zinc-blende ZnS (space group F-43m) (+1.2% biaxial strain in the (001) plane) was studied in PBEsol (remark: doubtful), where its average in-plane stress (tensile positive) equals 0.867 GPa.